Calculated properties

GGA-PBEsol gives the strontium bismuth gallium oxide SrBi2Ga2O7 (R32) (remark: without LO-TO splitting) a highest zone-center phonon frequency of 811 cm⁻¹.

vdW-DF2 predicts that the titanium hafnium platinum selenide TiHfPtSe6 (P312) (remark: without LO-TO splitting) has a highest zone-center phonon frequency of 208 cm⁻¹.

HSE gives intermetallic YZrIn2 (Fm-3m) (remark: without LO-TO splitting) a highest zone-center phonon frequency of 161 cm⁻¹.

r²SCAN predicts that Mg2Zn3Se4Te (R3m) (-2.4% uniaxial strain along [1-100]) (remark: without LO-TO splitting) has a highest zone-center phonon frequency of 342 cm⁻¹.

r²SCAN gives intermetallic RuCoAl (Cmcm) (-0.8% biaxial strain in the (001) plane) (remark: without LO-TO splitting) a highest zone-center phonon frequency of 417 cm⁻¹.

GGA-PBEsol gives the yttrium scandium aluminum nitride YScAlN3 (P3m1) (+1% uniaxial strain along [0001]) (remark: without LO-TO splitting) a highest zone-center phonon frequency of 656 cm⁻¹.

HSE03 gives Rb3CuI2 (Immm) (on the lattice of Rb3AuI2) (remark: without LO-TO splitting) a highest zone-center phonon frequency of 77 cm⁻¹.

PET-OMAD-S (machine-learned potential) predicts that Al2NP (Pmc21) (remark: without LO-TO splitting) has a highest zone-center phonon frequency of 654 cm⁻¹.